Simulation summary

RPBE + harmonic transition-state theory on rescaled r²SCAN geometries and vibrations predicts that diffusion of interstitial F in Mo2C (#60) (slowest direction, parallel to [100]) (remark: not checked against measurements) has a log10 of the diffusivity in m²/s (100 °C) of -31.7, a log10 of the diffusivity in m²/s (400 °C) of -20.7, a log10 of the diffusivity in m²/s (800 °C) of -15.7, an activation energy of diffusion (Arrhenius slope at 400 °C) of 1.81 eV and a log10 of the diffusion prefactor D0 in m²/s (400 °C) of -7.1.
RPBE + harmonic transition-state theory on rescaled r²SCAN geometries and vibrations predicts that diffusion of interstitial Br in Pt (#225) (remark: not checked against measurements; run without spin, though r2SCAN would give the crystal moments; the small cell strains the interstitial, raising its energy; the small cell strains the saddle, raising its energy; most of the impurity would be trapped at vacancies, so a measured diffusivity would be lower) has a log10 of the diffusivity in m²/s (100 °C) of -12.3, a log10 of the diffusivity in m²/s (400 °C) of -9.6, a log10 of the diffusivity in m²/s (800 °C) of -8.4, an activation energy of diffusion (Arrhenius slope at 400 °C) of 0.44 eV and a log10 of the diffusion prefactor D0 in m²/s (400 °C) of -6.4.